InGaZnO₄ in a low-density amorphous state at 5.53 g/cm³, In atom (bonded to 5 O; to 6 O without the defect; 2.51 Å from the defect) at an O vacancy holding one H (charge +1; as H on metal; the missing O was bonded to 4 In; nearest metals In at 2.2 Å, In at 2.3 Å, In at 2.5 Å, In at 2.5 Å and Ga at 3.5 Å)
functional: LAK on r²SCAN geometries
remark: such values missed their lab check, which had only other elements; a learned potential made the glass
QCC C_Q for In-115: 242 MHz